DFT (r2SCAN) predicts that Re (P63/mmc) (in shear on (0001) along [1-100], other stresses relaxed) (remark: in r2SCAN the structure is unstable, or nearly so, even before it's strained) has a Re–Re distance for the most elongated Re–Re neighbor pair under 7.9% shear strain of 2.962 angstrom, a Re–Re distance for the most elongated Re–Re neighbor pair under 8.4% shear strain of 2.981 angstrom, a Re–Re distance for the most elongated Re–Re neighbor pair under 8.8% shear strain of 2.995 angstrom, a Re–Re distance for the most elongated Re–Re neighbor pair under 9.2% shear strain of 3.012 angstrom, a Re–Re distance for the most elongated Re–Re neighbor pair under 9.6% shear strain of 3.031 angstrom and a Re–Re distance for the most elongated Re–Re neighbor pair under 10.5% shear strain of 3.066 angstrom. ωB97X-D3(BJ) predicts that the abstraction reaction Hf(CH3O)4 + Cl → Hf(CH3O)3(HCHO) + HCl in the gas phase has a first product's Hirshfeld charge on hafnium of 0.89 e, a r_Cl–H (new bond in product 2) of 1.28 angstrom, a Mayer bond index for the Cl-H bond formed in the second product of 0.99 and a q_Hirshfeld(Cl) in product 2 of -0.13 e. BEEF-vdW on rescaled rev-vdW-DF2 geometries gives inward migration of P at the Al3Ti(110) surface with Al termination (1.4 P atoms/nm², from its most stable site up to 2.15 Å deep to that 2.15 to 5 Å deep) (remark: not checked against measurements; a host atom moved far off its site; metastable, as a structure with a displaced host atom lies over 1 eV lower; the saddle leads to a state with a displaced host atom; not the effective barrier, as the route passes a lower minimum that would trap the atom) an energy of the saddle point relative to the starting site, without zero-point energy of 0.67 eV. binary-encounter-Bethe (BEB) theory on Hartree-Fock orbitals with an ωB97M-V threshold predicts that gaseous GaF3(NHMe2) (name: (dimethylamine)trifluorogallium) (remark: this method missed its lab check) has a maximum total electron-impact ionization cross section of 12.1 Å². PBEsol ΔSCF on r2SCAN+rVV10 geometries gives a surface Ti atom (bonded to 9 Ti, and to 3 C, O and Mo of the adsorbate; 0.1 Å above the adsorbate-free surface's top heavy atom) beside reacted Mo(CO)6 (split into C4MoO4 (on Ti), C (on Ti), O (on Ti) and CO (on Ti)) on pristine titanium (0001) substrate (coverage 0.84 per nm²) (remark: its lab check passed, but had no case like this; other products may be lower) a Ti 2p3/2 BE (vs. EF, one-point calibration to experiment) of 454.03 eV and a Ti 2p3/2 binding energy shift relative to the substrate peak of 0.29 eV. r2SCAN+rVV10 gives rock-salt Zn0.67Mg0.33O doped with 4.17 at.% Be (cation basis) (stress-free, one quasi-random Zn30Mg16Be2O48 cell) (remark: this method missed its lab check) a total energy difference with respect to the wurtzite phase of 53.0 meV per formula unit. DFT (r2SCAN) predicts that Re_Ta substitutional defect in amorphous Ta4N (mean over sites) (remark: not checked against measurements; a learned potential made the glass; sites were chosen for an easy hop of the host's atom) has an activation barrier for a jump into an adjacent vacant Ta site of 1.65 eV. DFT (r2SCAN) gives Mg_Si–S_C in 4H-silicon carbide (4H polytype, charge 0, C3v symmetry, atom: the defect's Mg, with 4 C and 1 S as neighbours) an on-site IFC along the stiffest principal axis (rest of the lattice fixed) of 18.5 eV/Å², a middle eigenvalue of the on-site force-constant matrix with all other atoms held fixed of 18.5 eV/Å² and a lowest eigenvalue of the single-atom Hessian (all other atoms frozen) of 11.2 eV/Å². hybrid DFT (HSE06) predicts that a Si vacancy with N in place of C beside it near the interface of nitrided SiO2 on the polar faces of 4H-SiC (3.2 Å into the 4H-SiC from interface 1, the Si face, (0001), of 4H-SiC against nitrided SiO2) (remark: one site in one model; includes a wider rearrangement of the stack; a broken-symmetry spin state; this method missed its lab check) has a defect level (+1/0) above EV of 4H-SiC of 0.80 eV. ωB97M-V//ωB97X-D3(BJ) gives the encounter complex of SnCl2 and SiF2 preceding the gas-phase insertion that yields Sn(SiClF2)Cl (singlet) (remark: not checked against measurements) a H(298 K) − ΣH(free reactants, 298 K) of -47.0 kJ mol⁻¹. r2SCAN+rVV10 predicts that a shorted capacitor of tetragonal (P42/nmc) ZrO2 (100) between Rh(110) electrodes (8 cation planes thick, clamped to the polar phase's lattice, pseudocubic indices, fourfold axis in the plane along the polar phase's long axis, fcc Rh strained to fit the film, abrupt single-domain model, planes counted from an interface, mean of both sides) (remark: not checked against measurements) has a layer-averaged cation Bader charge (cation layer 1) of 2.53 e, a layer-averaged cation Bader charge (cation layer 2) of 2.68 e, a layer-averaged cation Bader charge (cation layer 3) of 2.68 e and a layer-averaged cation Bader charge (cation layer 4) of 2.68 e. DFT (PBEsol) gives theta-phase CuAl2, (112)[1-10] symmetric tilt GB, Zr on Al site (one solute atom per 0.83 nm²) (remark: not checked against measurements; the fracture surfaces are metastable) a change in Griffith work of interfacial separation per solute atom (Rice-Wang, negative if embrittling), solute at the energetically preferred site on either fracture surface of 0.30 eV. r2SCAN+rVV10 gives a free-standing (0001) film of 6 cation layers cut from wurtzite (P63mc) GaN (2×2 cell, with 1 × (F⁻ added on the positive face and H⁺ added on the negative face) per 35 Å² cell) (remark: not checked against measurements; the relaxation didn't fully converge; without spin, though a triplet is lower in r2SCAN+rVV10; it may have no barrier to the lower form; only metastable) a layer-averaged cation Bader charge (cation layer 1, numbered from the positive face of the polarisation) of 1.46 e, a layer-averaged cation Bader charge (cation layer 2, numbered from the positive face of the polarisation) of 1.61 e, a layer-averaged cation Bader charge (cation layer 3, numbered from the positive face of the polarisation) of 1.63 e, a layer-averaged cation Bader charge (cation layer 4, numbered from the positive face of the polarisation) of 1.63 e, a layer-averaged cation Bader charge (cation layer 5, numbered from the positive face of the polarisation) of 1.63 e and a layer-averaged cation Bader charge (cation layer 6, numbered from the positive face of the polarisation) of 1.65 e. r2SCAN on r2SCAN+rVV10 geometries gives the reaction Si-O + HCl → Si-Cl + H-O of one molecule with one Si-O bond in amorphous Si28B6P4O75 (BPSG, 3 B : 2 P : 14 Si) (at one 1.6 Å bond picked as typical, with the attacked Si bonded to 4 O, and the leaving O to 2 Si at an angle of 138° to the bond) (remark: not checked against measurements; the glass is a bond-switching model) a pre-reactive complex energy relative to the separated reactants (free molecule and empty glass) of -0.16 eV. DFT (r2SCAN) predicts that an O atom (bonded to 4 Zn; 3.51 Å from the defect) at an O vacancy (charge +2; the missing O was bonded to 4 Zn; nearest metals Zn at 2.1 Å, Zn at 2.4 Å, Zn at 2.5 Å, Zn at 2.5 Å and Zn at 3.0 Å) in amorphous gallium zinc oxide with an atomic Ga:Zn ratio of 1:5 (remark: not checked against measurements; a learned potential made the glass; without the cell's charged background, about 0.2 eV higher per unit of positive charge; with the core hole its sign may differ) has an initial-state O 1s binding energy relative to the average for oxygen in the defect-free film of 0.81 eV and a ΔEB(O 1s, initial state) with respect to the same site in the defect-free cell of 0.27 eV. r2SCAN+rVV10 predicts that the TiN/o-Hf0.5Zr0.5O2/TiN stack in short circuit ((001)-oriented Pca2_1 film, Ti-terminated (111) electrodes) (8 cation planes thick, ordered alloy, rock-salt TiN strained to fit the film, abrupt single-domain model, polarization counted from cubic fluorite, polarized from bottom to top, with one added O atom between cation planes 3 and 4 from the bottom, one per 79 Å², neutral cell, planes counted from the interface that the polarization points away from) (remark: not checked against measurements; the film became distorted at an interface) has a band shift ΔE in cation layer 1 (defective minus pristine, Fermi levels aligned) of 0.12 eV, a band shift ΔE in cation layer 2 (defective minus pristine, Fermi levels aligned) of 0.39 eV, a band shift ΔE in cation layer 3 (defective minus pristine, Fermi levels aligned) of 0.60 eV, a band shift ΔE in cation layer 4 (defective minus pristine, Fermi levels aligned) of 0.62 eV, a band shift ΔE in cation layer 5 (defective minus pristine, Fermi levels aligned) of 0.56 eV and a band shift ΔE in cation layer 6 (defective minus pristine, Fermi levels aligned) of 0.42 eV. DFT (r2SCAN) predicts that an ordered alloy formed by replacing 1 out of every 16 Ru atoms with Mo in ruthenium metal (P63/mmc) (neutral Ru15Mo cell of symmetry P-6m2, in tension along [0001], other stresses relaxed) has a true tensile stress at 11% strain of 44.3 GPa, a true tensile stress at 11.4% strain of 43.9 GPa, a true tensile stress at 11.8% strain of 43.4 GPa and a true tensile stress at 12.5% strain of 42.0 GPa. HSE06 (relaxed in HSE06) predicts that oxygen vacancy in amorphous In–Sn–Zn–O (In:Sn:Zn = 3:1:2) (remark: a learned potential made the glass; not checked against measurements; the RPA puts such levels lower in energy; some of its traps are shallow in r2SCAN, and may ionise in a larger cell; leaves out sites that trap nothing; at some sites another trap is over 1 eV lower) has a σ of ε(+2/0) over sites of 0.25 eV and a spread (1σ) of the +2/0 defect transition level over sites, once any downhill hop has occurred in each charge state of 0.28 eV. optB88-vdW//rev-vdW-DF2 predicts that HI on (CH3)3CN/Mo(110) at a precoverage of 2.9 (CH3)3CN/nm² (1.75 nm² cell) (remark: the same calculation in rev-vdW-DF2 missed its lab check on clean surfaces) has an E_ads (negative if bound) of -0.64 eV. DFT (r2SCAN) predicts that Mo on Al's site in α-AlF3 (R-3c) has a r_min(Mo–F), charge state q = -2 of 2.06 angstrom and an off-centre displacement of the Mo atom at charge -2 of 0.64 angstrom. r2SCAN+rVV10 gives the reaction Ge-Ge + HF → Ge-F + H-Ge of one molecule with one Ge-Ge bond in amorphous GeSe (at one 2.59 Å bond picked for a low transition state, with the attacked Ge bonded to 2 Se and 1 Ge, and the leaving Ge to 3 Se and 1 Ge at angles of 107°, 116° and 122° to the bond) (remark: this method missed its lab check on reaction energies; a learned potential made the glass) a product-state energy with the free molecule plus empty glass as the zero of energy (negative = more stable) of -0.26 eV. rev-vdW-DF2 gives one palladium atom incorporated on the silicon sublattice of ScSi at 5.4 Å below the scandium-terminated (010) face (axes c < a < b) (remark: run without spin, though it may be magnetic) a h_Pd above the clean-surface top atomic plane of -5.36 angstrom, a distance of Pd from the ideal lattice position of 0.03 angstrom, a nearest-neighbor Pd–Si distance of 2.46 angstrom, a nearest-neighbor Pd–Sc distance of 2.74 angstrom, an AIM atomic charge q_Pd of -1.73 e and a largest shift in a host atom's position of 0.04 angstrom. DFT (PBEsol) gives the polar Pca2₁ phase of Hf0.5Zr0.5O2 with 12.5 cat.% Ti ((001) film at -2% biaxial strain, one quasi-random Hf14Zr14Ti4O64 cell, uniform polarization reversal with the polar and spacer layers swapping roles) (remark: not checked against measurements) a polarization switching barrier of 66.5 meV per formula unit, an energy of the switched state relative to the initial state, with the dopant sites unchanged of 0.3 meV per formula unit and a Ps = ΔP/2 along the c axis of 63.1 μC/cm². PBEsol on rescaled r2SCAN geometries gives a pair of substitutional titanium (replacing iridium) and interstitial hydrogen atoms in iridium (Fm-3m) (108-site supercell, 2.04 Å apart, sharing 4 host neighbours, H beside 5 Ir) (remark: not checked against measurements) an Eb (positive if bound) of 0.163 eV.